DFT results

hybrid DFT (HSE06) predicts that Fe substituting for Pd in TiPdGe (P-62m) (1 in 9) (remark: doubtful: it includes the strain energy of another functional's geometry) has a substitution energy E_sub of 0.85 eV.
r²SCAN+rVV10 gives S substituting for F (4-fold site) in CsPb2F5 (I4/mmm) (1 in 20) a theoretical width of the largest electronic gap close to EF of 2.619 eV and a theoretical E_gap (HOMO-LUMO) of 0.000 eV.